[DFT (r2SCAN)] fluorinated monoclinic HfO2(001), with 7.6 bridging F per nm², recoil ejection of F from the surface, primary knock-on atom F in the topmost position, 2 F–Hf bonds to the slab, directed along the normal toward vacuum, 1.06 nm² cell, 0 K: mean length of its F-Hf bonds to the surface (before the kick) = 2.10 Å, Bader effective charge of the struck fluorine atom before momentum transfer = -0.73 e, mean Bader charge on the bonded Hf neighbors before the kick = 2.65 e